Calculated properties

1. hydroxylated anatase TiO2(001), with 4.7 terminal OH per nm², surface Ti atom (bonded to 4 O, and to S of the adsorbate; 1.5 Å below the adsorbate-free surface's top heavy atom) beside the adsorbed product of the step OH* + EtSH → SEt* + H2O, coverage 0.78 per nm²: HSE06 ΔSCF on r2SCAN+rVV10 geometries (remark: its lab check passed, but had no case like this; the real surface's full reconstruction is left out; the product may have lower forms; less sure for a transition metal in a compound) core-level Ti 2p3/2 binding-energy shift (relative to the substrate's own line) -0.89 eV
2. clean TiN(100) slab, surface Ti atom (bonded to 5 N, and to O of the adsorbate; level with the adsorbate-free surface's top heavy atom; one of 2 alike) beside intact adsorbed CO2, at a coverage of 0.86/nm²: PBEsol ΔSCF on r2SCAN+rVV10 geometries (remark: its lab check passed, but had no case like this) core-level Ti 2p3/2 binding-energy shift (relative to the substrate's own line) 0.25 eV
3. pristine C54 TiSi2(001), surface Ti atom (bonded to 8 Si, and to N of the adsorbate; 0.2 Å above the adsorbate-free surface's top heavy atom; one of 3 alike) beside reacted Ta(NMe2)5 (split into C8H24N4Ta (on Si and Ti) and C2H6N (on Ti)), at a coverage of 0.64/nm²: PBEsol ΔSCF on r2SCAN+rVV10 geometries (remark: its lab check passed, but had no case like this; the thin slab distorts; the surface is metastable, as it has a lower form; other products may be lower) core-level Ti 2p3/2 binding-energy shift (relative to the substrate's own line) 0.81 eV
4. amorphous Al2O3 surface with F at an areal density of 7.2 atoms/nm², Ti atom (bonded to 4 Cl, and to O of the surface) of intact adsorbed TiCl4, at a coverage of 0.90/nm²: r2SCAN ΔSCF on r2SCAN+rVV10 geometries (remark: not checked against measurements; one small patch, and a learned potential made the glass; the surface is metastable, as it has a lower form; partly dissociated, with a bond stretched by over 18%; a bond of the surface opens; less sure, as electrons probably drifted into a level that the hole pulls down; less sure for a transition metal in a compound) core-level Ti 2p3/2 binding-energy shift (relative to Ti bonded to 4 Cl in gaseous TiCl4) -0.69 eV, final-state (screening) part of the Ti 2p3/2 shift (relative to Ti bonded to 4 Cl in gaseous TiCl4) -0.90 eV